Simulation summary

[r2SCAN+rVV10] In₃₆ReTe₁₈Se₁₇ in P3m1, No. 156: ρ = 5.78 g/cm^3, energy above the convex hull of competing phases = 79 meV atom⁻¹, cohesive energy per atom = 3.15 eV per atom
[r2SCAN meta-GGA] SrLu2O4 in Cmcm: ρ = 8.45 g/cm^3, energy above the convex hull of competing phases = 33 meV atom⁻¹, cohesive energy per atom = 6.72 eV per atom
[r2SCAN+rVV10] Cu2In2TeS3 in C2: ρ = 5.26 g/cm^3, energy above the convex hull of competing phases = 27 meV atom⁻¹, cohesive energy per atom = 3.68 eV per atom
[r2SCAN meta-GGA] Bi2SeS2 in Pnma, no spin: ρ = 6.68 g/cm^3, cohesive energy per atom = 3.00 eV per atom
[r2SCAN+rVV10] GdThTe6 in Amm2: ρ = 7.72 g/cm^3, energy above the convex hull of competing phases = 4 meV atom⁻¹, cohesive energy per atom = 4.32 eV per atom, D(EF) = 0.22 per eV per atom
[r2SCAN meta-GGA] Fe₂CoGe in Pmmn, No. 59: ρ = 8.34 g/cm^3, energy above the convex hull of competing phases = 109 meV atom⁻¹, cohesive energy per atom = 4.52 eV per atom, D(EF) = 0.53 per eV per atom
[r2SCAN meta-GGA] CaThV₂O₈ in I-4m2, No. 119: ρ = 4.90 g/cm^3, energy above the convex hull of competing phases = -64 meV atom⁻¹, cohesive energy per atom = 6.56 eV per atom
[r2SCAN meta-GGA] BiGaTe2 in R3m: ρ = 6.53 g/cm^3, energy above the convex hull of competing phases = 180 meV atom⁻¹, cohesive energy per atom = 2.57 eV per atom
[r2SCAN meta-GGA] Hf₁₃Ti₂₆C₂₆N in P-3, No. 147, no spin: ρ = 7.59 g/cm^3, cohesive energy per atom = 7.07 eV per atom, D(EF) = 0.55 per eV per atom
[r2SCAN meta-GGA] Sr3Ga4O9 in P-1: ρ = 4.70 g/cm^3, energy above the convex hull of competing phases = -9 meV atom⁻¹, cohesive energy per atom = 5.19 eV per atom
[r2SCAN meta-GGA] NbRuB in Cmcm, No. 63: ρ = 9.19 g/cm^3, energy above the convex hull of competing phases = 174 meV atom⁻¹, cohesive energy per atom = 6.77 eV per atom, D(EF) = 0.54 per eV per atom
[r2SCANh] Ba₇RhTa₁₆O₄₈ in C2/m, No. 12: ρ = 7.20 g/cm^3
[r2SCAN+U] CuW7(P2O7)8 in P-1: ρ = 4.36 g/cm^3, energy above the convex hull of competing phases = 8 meV atom⁻¹
[r2SCAN meta-GGA] Ag₂HgSiSeS₃ in Cm, No. 8: ρ = 5.57 g/cm^3, energy above the convex hull of competing phases = 29 meV atom⁻¹, cohesive energy per atom = 3.16 eV per atom
[r2SCAN meta-GGA] NaBa₃TaO₆ in R-3c, No. 167: ρ = 6.47 g/cm^3, energy above the convex hull of competing phases = -70 meV atom⁻¹, cohesive energy per atom = 5.90 eV per atom
[r2SCAN meta-GGA] Ba₈Nb₇WO₂₈ in P1, No. 1: ρ = 4.42 g/cm^3, energy above the convex hull of competing phases = 130 meV atom⁻¹, cohesive energy per atom = 6.39 eV per atom
[r2SCAN meta-GGA] Ca₂Pt₄Zn₃ in Cmce, No. 64: ρ = 11.08 g/cm^3, energy above the convex hull of competing phases = 33 meV atom⁻¹, cohesive energy per atom = 4.30 eV per atom, D(EF) = 0.32 per eV per atom
[HSEsol] Ag8Mg3Ga4IrF28 in Pm: ρ = 5.65 g/cm^3, energy above the convex hull of competing phases = 50 meV atom⁻¹
[r2SCAN+rVV10] BaCe₂O₄ in Pnma, No. 62: ρ = 6.69 g/cm^3, energy above the convex hull of competing phases = -46 meV atom⁻¹, cohesive energy per atom = 6.66 eV per atom, D(EF) = 0.08 per eV per atom
[optB86b-vdW] Bi₄MgTe₇ in P-3m1, No. 164: ρ = 7.28 g/cm^3, energy above the convex hull of competing phases = 0 meV atom⁻¹
[r2SCAN meta-GGA] Ta₃Ru₃Pt₂ in Pmmm, No. 47: ρ = 16.66 g/cm^3, energy above the convex hull of competing phases = 29 meV atom⁻¹, cohesive energy per atom = 7.30 eV per atom, D(EF) = 0.67 per eV per atom
[r2SCAN meta-GGA] Ti₄SnSb in I4mm, No. 107: ρ = 6.28 g/cm^3, energy above the convex hull of competing phases = 21 meV atom⁻¹, cohesive energy per atom = 4.54 eV per atom, D(EF) = 0.53 per eV per atom
[r2SCAN meta-GGA] CaBe₂P₂ in P-3m1, No. 164: ρ = 2.49 g/cm^3, energy above the convex hull of competing phases = -121 meV atom⁻¹, cohesive energy per atom = 4.16 eV per atom
[r2SCAN meta-GGA] Ag₂ZnIn₂S₅ in Cm, No. 8: ρ = 4.75 g/cm^3, energy above the convex hull of competing phases = 21 meV atom⁻¹, cohesive energy per atom = 3.31 eV per atom
[r2SCAN meta-GGA] L10 NiPt in P4/mmm, No. 123: ρ = 16.06 g/cm^3, energy above the convex hull of competing phases = -14 meV atom⁻¹, cohesive energy per atom = 5.30 eV per atom, D(EF) = 1.01 per eV per atom
[r2SCAN+rVV10] BeSiSb2 in I-42d: ρ = 4.79 g/cm^3, cohesive energy per atom = 3.53 eV per atom
[r2SCAN+rVV10] yttrium(III) telluride in Fddd, No. 70: ρ = 5.36 g/cm^3, energy above the convex hull of competing phases = -89 meV atom⁻¹, cohesive energy per atom = 4.91 eV per atom
[r2SCAN+rVV10] Te3SeO8 in P-1: ρ = 5.60 g/cm^3, energy above the convex hull of competing phases = -6 meV atom⁻¹, cohesive energy per atom = 3.79 eV per atom
[r2SCAN meta-GGA] CeRhGa3 in Cmcm: ρ = 7.91 g/cm^3, energy above the convex hull of competing phases = -10 meV atom⁻¹, cohesive energy per atom = 4.37 eV per atom, D(EF) = 0.49 per eV per atom
[r2SCAN meta-GGA] Re2C in P63/mmc: ρ = 18.48 g/cm^3, energy above the convex hull of competing phases = -30 meV atom⁻¹, cohesive energy per atom = 7.65 eV per atom, D(EF) = 0.24 per eV per atom
[r2SCAN meta-GGA] bismuth nitride in Fm-3m, No. 225: ρ = 11.10 g/cm^3, cohesive energy per atom = 2.72 eV per atom, D(EF) = 0.026 per eV per atom
[r2SCAN meta-GGA] MnRh₅Zn₆ in Immm, No. 71: ρ = 9.86 g/cm^3, energy above the convex hull of competing phases = -8 meV atom⁻¹, cohesive energy per atom = 3.71 eV per atom, D(EF) = 0.28 per eV per atom